Calculated properties

DFT-r2SCAN predicts that substitutional Cu on an Ga site near the amorphous Al$_{2}$O$_{3}$/amorphous InGaZnO$_{4}$ interface (z = 1.9 Å into amorphous InGaZnO$_{4}$, with z = 0 at interface 1) (remark: one site in one model; the glass itself may hold the carrier; an unsure charge correction; the same calculation in HSE06 missed its lab check) has an E(0/-1) − E$_{V}$, with E$_{V}$ of amorphous InGaZnO$_{4}$ of 0.91 eV. TASK predicts that an O vacancy with added 2 H near the interface of amorphous SiO2 on amorphous InGaZnO4 (model 2) (0.4 Å into the amorphous SiO2 from interface 1) (remark: one site in one model; the passivant doesn't stay bonded at the defect; includes a wider rearrangement of the stack; an unsure charge correction; its depth differs with its charge; the same calculation in HSE06 missed its lab check) has an E(+4/+2) − E$_{V}$, with E$_{V}$ of amorphous InGaZnO$_{4}$ of 0.66 eV. HISS gives an O vacancy with added H near the interface of amorphous HfO2 on amorphous InGaZnO4 (1.0 Å into the amorphous InGaZnO4 from interface 1) (remark: one site in one model; one charge is only metastable; the passivant doesn't stay bonded at the defect; includes a wider rearrangement of the stack; its depth differs with its charge; the same calculation in HSE06 missed its lab check) an E(+1/0) − E$_{V}$, with E$_{V}$ of amorphous InGaZnO$_{4}$ of 5.02 eV.